Calculated properties

Task: estimate the RPBE//rev-vdW-DF2 result for Mo(C2H4)Cp2Cl adsorbed on Mo(110) (remark: the same calculation in rev-vdW-DF2 missed its lab check; some starts fell apart, so it may be short-lived).
Answer: formation energy taking Mo(s), CH$_4$(g), HCl(g) and H$_2$(g) as the reference states 12.43 eV

Task: estimate the DD-PBE0 result for F on O's site in amorphous InGaZnO4 (cooled at 270 K/ps) (at an O site originally bonded to Ga at 1.88 Å, In at 2.08 Å, Zn at 2.28 Å, In at 2.36 Å, Fermi level at the conduction band minimum, against ½F2 and ½O2) (remark: a learned potential made the glass; not checked against measurements; one site in one model; includes a lasting rearrangement of the glass).
Answer: energy required to form the defect in charge state -1 -0.23 eV

Task: estimate the optB88-vdW//rev-vdW-DF2 result for SiH$_3$ on Rh(111) with 4.0 preadsorbed Cl atoms per nm² (1.01 nm² cell) (remark: the same calculation in rev-vdW-DF2 missed its lab check on clean surfaces; an adsorbed state may be short-lived).
Answer: formation energy referenced to gas-phase SiH$_4$ and H$_2$ -1.73 eV

Task: estimate the optB88-vdW//rev-vdW-DF2 result for the cyclo-CCCHCHCHCH adsorption structure on Ru(10-15) (remark: the same calculation in rev-vdW-DF2 missed its lab check).
Answer: formation energy referenced to gas-phase CH$_4$ and H$_2$ 5.07 eV